Calculated properties

r2SCAN+rVV10 gives VP4 (space group C2/c) a calculated band gap of 0.00 eV. HISS+SOC gives the (001) surface of CsRb4I5 (space group Immm) (13.0 Å film) a calculated band gap of 4.41 eV. HSE12s gives the (001) surface of Pt8Sn (space group I4/mmm) (5.9 Å film) a calculated band gap of 0.00 eV. HSEsol predicts that a rhombohedral Al<sub>3</sub>Pd<sub>4</sub>Zr(10-10) slab (space group R-3m) (5.0-Å-thick slab) has a calculated band gap of 0.00 eV. HISS gives an orthorhombic AsPSr<sub>2</sub>Zn(100) slab (space group Cmc2<sub>1</sub>) (8.4-Å-thick slab) a calculated band gap of 1.39 eV. hybrid DFT (HSE06) gives a monoclinic Br<sub>2</sub>Cl<sub>4</sub>Cs<sub>2</sub>Hf(100) slab (space group C2/m) (12.7-Å-thick slab) a calculated band gap of 5.07 eV. hybrid DFT (HSE06) gives a (100) film of FeCo4Ge (about 15 Å thick (on the ordered crystal's own axes), with Pt for the outermost Co) a calculated band gap of 0.00 eV. HSE06+D3(BJ) predicts that a sheet of Ta2W3S10 (space group Cm) (2 layers) has a calculated band gap of 0.00 eV. HISS+SOC gives Bi2OSF2 (space group Pmc21) a calculated band gap of 3.08 eV. DFT-PBEsol gives Zr3TiSi4O16 (space group C2) (remark: doubtful: it relaxed to a cell whose proportions differ from the given one's by over 8%) a calculated band gap of 2.51 eV. BEEF-vdW predicts that monoclinic BaCuLaS<sub>3</sub> (space group P2<sub>1</sub>/m) has a calculated band gap of 1.05 eV. rVV10 gives orthorhombic BrOSc (space group Pmmn) a calculated band gap of 3.17 eV. HISS gives a cubic CrH<sub>6</sub>Sc<sub>2</sub>(111) slab (space group Fm-3m) (11.2-Å-thick slab) a calculated band gap of 1.92 eV. r2SCAN+rVV10 gives a rhombohedral CuNiSr<sub>2</sub>(11-20) slab (space group R3m) (8.3-Å-thick slab) a calculated band gap of 0.00 eV. hybrid DFT (HSE06) predicts that a tetragonal CuMo<sub>2</sub>Ru(110) slab (space group P4mm) (4.5-Å-thick slab) has a calculated band gap of 0.00 eV. DFT (r2SCAN) gives an orthorhombic La<sub>3</sub>PSe<sub>2</sub>(001) slab (space group Immm) (6.4-Å-thick slab) a calculated band gap of 0.00 eV. PBEsol+DMFT predicts that an orthorhombic CoF<sub>3</sub>Na(100) slab (space group Pnma) (5.6-Å-thick slab) (remark: not the ground state) has a calculated band gap of 6.55 eV. HSEsol predicts that a rhombohedral Sc<sub>2</sub>Y<sub>3</sub>(11-20) slab (space group R-3m) (3.4-Å-thick slab) has a calculated band gap of 0.00 eV. SCAN+rVV10 gives AcAt3 (space group P63/m) a calculated band gap of 2.82 eV. vdW-DF3-opt2 predicts that monoclinic As<sub>4</sub>Ca<sub>2</sub>NiPd (space group Pm) has a calculated band gap of 0.00 eV. hybrid DFT (HSE06) gives a slab model of the (100) surface of CaCo<sub>2</sub>Si<sub>2</sub> (approximately 10 Å thick, with Zn on the outermost Co sites) a calculated band gap of 0.00 eV. PBEsol+DMFT predicts that Fe<sub>7</sub>W<sub>6</sub> mu phase has a calculated band gap of 0.00 eV. HISS predicts that a slab model of the (11-20) surface of Al<sub>2</sub>MgPt<sub>4</sub>Y (~9 Å thick, indexed on the ordered crystal's axes, outermost Mg replaced by Cd) has a calculated band gap of 0.00 eV. DFT (r2SCAN) gives rhombohedral Al<sub>2</sub>AsGa<sub>4</sub>N<sub>3</sub>P<sub>2</sub> (space group R3) a calculated band gap of 0.00 eV. In experiments on bulk IKO3 (P1), the optical gap is 4.02 eV (single crystal, 298 K, optical absorption edge). HSE06@PBE gives a rhombohedral IKO<sub>3</sub>(11-20) slab (6.2-Å-thick slab) a calculated band gap of 4.78 eV. HSE06@PBE predicts that rhombohedral B<sub>12</sub>PSb (space group R3m) has a calculated band gap of 3.41 eV. DFT (r2SCAN) gives a (100) film of Ni5Ge (about 11 Å thick) a calculated band gap of 0.00 eV. DFT-PBEsol predicts that Pt2ZnSi2 (space group C2/m) has a calculated band gap of 0.00 eV. BEEF-vdW gives an orthorhombic Co<sub>5</sub>Ti(100) slab (space group Cmmm) (3.5-Å-thick slab) (remark: doubtful) a calculated band gap of 0.00 eV. HSE03 predicts that CaZrIr2 (space group P4/mmm) has a calculated band gap of 0.00 eV. hybrid DFT (HSE06) gives a cubic RuSn(110) slab (space group Pm-3m) (4.5-Å-thick slab) a calculated band gap of 0.00 eV. hybrid DFT (HSE06) gives the (010) surface of BaLaAgS3 (space group P21/m) (4.2 Å film) a calculated band gap of 3.13 eV.